Computed values

* monoclinic ordered HfS1.5Se0.5 (Pm, No. 6), free-standing 2D crystal, number of layers: 1: HSE06+D3 ionization energy 6.6 eV